Computed values

When CdZnTeSe [R3m] is calculated with GW (G0W0@r²SCAN), the calculated smallest valence-to-conduction band separation at the same k-point is 1.91 eV, the quasiparticle weight at the valence band maximum is 0.78, the quasi-particle pole strength at the conduction band bottom is 0.80, the calculated energy gap including spin-orbit interaction is 1.68 eV and the calculated minimum direct band gap with spin-orbit coupling is 1.68 eV. We ran DFT (r2SCAN) on TaW₂Fe₉ [R-3m] and found that its tantalum 5d occupation number per atom is 4.0, its centre of gravity of the occupied Ta 5d states with respect to the Fermi energy is -2.73 eV, its tungsten 5d occupation number per atom is 5.1, its centre of gravity of the occupied W 5d states with respect to the Fermi energy is -2.71 eV, its iron 3d occupation number per atom is 6.8 and its centre of gravity of the occupied Fe 3d states with respect to the Fermi energy is -2.74 eV. When Ag₃ZrBr₂Cl₆ [C2/m] is calculated with r²SCAN+rVV10, the closest Zr–Cl contact distance is 2.46 Å and the closest Ag–Br contact distance is 2.64 Å. We ran DFT (r2SCAN) on Pt₂ZnAl₂ [P4/mbm] and found that its calculated energy gap including spin-orbit interaction is 0.00 eV. We ran r²SCAN+rVV10 on BaCu2BiSb [P4/nmm] and found that its E_f is -0.5 eV/atom. We ran DFT (r2SCAN) on La₂YRh [Pnma] and found that its product of resistivity and electron mean free path along the least favourable axis is 35.3 ×10⁻¹⁶ Ω m² and its degree of spin polarization of the current is 3 %. We ran r²SCAN+rVV10 on LiPtBr₄ [P2₁/c] and found that its average volume per atom is 25 Å^3/atom. We ran DFT (r2SCAN) on LaCe2Pd4Ge2Si2 [Immm] and found that its product of resistivity and electron mean free path along the least favourable axis is 52.3 ×10⁻¹⁶ Ω m². When YRuAl [Pbcm] is calculated with DFT (r2SCAN), the yttrium 4d occupation number per atom is 1.9, the centre of gravity of the occupied Y 4d states with respect to the Fermi energy is -2.04 eV, the ruthenium 4d occupation number per atom is 7.6, the centre of gravity of the occupied Ru 4d states with respect to the Fermi energy is -2.01 eV, the aluminum 3p occupation number per atom is 2.1 and the centre of gravity of the occupied Al 3p states with respect to the Fermi energy is -2.94 eV. We ran DFT (r2SCAN) on RbLaF4 [Pnma] and found that its G is 25.7 GPa, its Young's modulus is 67.4 GPa, its Poisson ratio is 0.31, its density is 4.96 g/cm³, its B is 58.0 GPa and its Ranganathan–Ostoja-Starzewski anisotropy index is 0.32. We ran DFT (r2SCAN) on Zr₂TaCo₂ [Immm] and found that its B0 is 165 GPa. We ran DFT (r2SCAN) on U₂Mn₂C₃ [C2/m] and found that its CIE L* is 79, its a* value is 0.00, its color parameter b* is 4 and its chroma C* is 4. We ran hybrid DFT (HSE06) on Mn3O5F [P-1] and found that its calculated band gap in one spin channel is 3.43 eV. We ran DFT (r2SCAN) on cubic perovskite BaGeO₃ [Pm-3m] and found that its oxygen 2p occupation number per atom is 5.2 and its centre of gravity of the occupied O 2p states with respect to the Fermi energy is -2.05 eV. When NiPdTe₄ [P2/m] is calculated with hybrid DFT (HSE06), the calculated energy gap including spin-orbit interaction is 0.00 eV. We ran DFT (r2SCAN) on Li₂Ag₄P₆O₁₈·2H₂O [P-1] and found that its elastic constant C44 is 14.2 GPa, its elastic constant C55 is 17.9 GPa, its elastic constant C66 is 14.5 GPa, its elastic constant C14 is 5.6 GPa, its elastic constant C15 is -0.2 GPa and its elastic constant C16 is 1.4 GPa.